Task: estimate the RPBE//r2SCAN+rVV10 result for the reaction NH2* + aniline → NHPh* + NH3 (surface group's replacement) on α-cristobalite SiO₂(101) surface with 4.9 NH₂/nm² (calculated in a cell of 1.63 square nanometers) (remark: not checked against measurements; the surface is metastable, as it has a lower form).
Answer: energy barrier relative to the adsorbed reactants 1.69 eV, transition-state energy relative to the separated reactants 1.76 eV, reverse activation barrier Ea,r with respect to the adsorbed products 1.65 eV and effective activation barrier E_eff (maximum height of any state above any preceding state, desorption included) 1.76 eV

Q: What does optB88-vdW//r2SCAN+rVV10 give for the reaction C3H7Cl2OSi* + H2O → C3H8Cl2OSi + OH* at a full inhibitor layer of trichloro(propyl)silane (bound by Si(nPr)Cl3 + H* → SiC3H7Cl2* + HCl; 2.5 per nm²) on amorphous HfO₂ with 6.7×10¹⁴ OH/cm² (cell footprint 1.19 nm²) (remark: r2SCAN+rVV10 missed its lab check on layers' densities and losses; one patch of a glass that a learned potential made)?
A: The activation energy from the adsorbed state is 0.97 eV, the transition-state energy relative to the separated reactants is 0.26 eV, the ΔE, separated reactants → adsorbed products is 0.11 eV, the overall energy change of reaction from isolated reactants to isolated products is 1.08 eV and the by-product desorption energy is 0.97 eV.